Computed values

With ωB97X-D3(BJ), we obtain for the GeCl3CH3 + Al(CH3)3 → GeCl2(CH3)2 + Al(CH3)2Cl ligand-exchange transition state in the gas phase (singlet PES) a d(Al–Cl) of the forming bond of 2.29 angstrom and a MBO(Al···Cl) for the bond being formed of 0.61. Calculations on the gas-phase ligand exchange BHCl2 + AlH3 → BH2Cl + AlH2Cl with ωB97X-D3(BJ) yield a newly formed Al–Cl bond distance in product 2 of 2.10 angstrom, a Mayer's bond order for the new aluminum-chlorine bond in the second-listed product of 1.18 and a Hirshfeld (stockholder) charge on the second product's Al atom of 0.52 e. With ωB97X-D3(BJ), we obtain for the gas-phase ligand exchange WHCl4 + AlH3 → WH2Cl3 + AlH2Cl a newly formed Al–Cl bond distance in product 2 of 2.10 angstrom, a Mayer's bond order for the new aluminum-chlorine bond in the second-listed product of 1.18 and a Hirshfeld (stockholder) charge on the second product's Al atom of 0.52 e. With ωB97X-D3(BJ), we obtain for the product complex of the gas-phase ligand exchange NiHCl + AlH3 → NiH2 + AlH2Cl (triplet) an Al–Cl distance (bond formed in the reaction) of 2.11 angstrom and a Mayer bond order of the Al–Cl bond formed in the reaction of 1.13.